DFT results

formula	symmetry	method	result
NiTaO₄	I4₁md, #109	r2SCAN+U	electrons per atom (filled shells, Ni 3d) 8.0; band centre from the valence band top (filled shells, Ni 3d) -3.29 eV; electrons per atom (filled shells, Ta 5d) 2.3; band centre from the valence band top (filled shells, Ta 5d) -4.17 eV; electrons per atom (filled shells, O 2p) 4.9; band centre from the valence band top (filled shells, O 2p) -2.92 eV
Mg₂PdGa₆	C2/m, #12	r2SCAN	electrons per atom (filled shells, Pd 4d) 9.3; band centre from the Fermi level (filled shells, Pd 4d) -3.94 eV; electrons per atom (filled shells, Ga 4s) 1.1; band centre from the Fermi level (filled shells, Ga 4s) -6.47 eV; electrons per atom (filled shells, Ga 4p) 2.3; band centre from the Fermi level (filled shells, Ga 4p) -4.02 eV